Calculated properties

crystal  case  method  remark  In 1s BE shift (initial state only) vs. mean In BE of the defect-free film [eV]  initial-state In 1s core-level binding energy shift relative to the same atom in the defect-free structure [eV]
a-In-Zn-O (cation ratio In:Zn = 2:1)  In atom (bonded to 6 O; 3.68 Å from the defect) at an O vacancy (charge 0; the missing O was bonded to 3 In; nearest metals In at 1.6 Å, In at 2.0 Å, In at 2.4 Å, Zn at 3.1 Å and In at 3.5 Å)  r²SCAN  not checked against measurements; a learned potential made the glass; with the core hole its sign may differ  0.02  -0.09
amorphous In-Ga oxide (In:Ga = 2:1)  In atom (neighbours O at 2.09, 2.14, 2.14, 2.19, 2.30 and 2.49 Å; nearest metal Ga at 3.25 Å; 2.03 Å from the defect) at an O vacancy (charge +2; the missing O was bonded to 2 In and 1 Ga; nearest metals In at 2.0 Å, In at 2.1 Å, Ga at 2.4 Å, In at 2.9 Å and Ga at 3.4 Å)  r²SCAN  not checked against measurements; a learned potential made the glass; includes a lasting rearrangement of the glass; without the cell's charged background, about 0.2 eV higher per unit of positive charge; with the core hole its sign may differ  0.11  0.62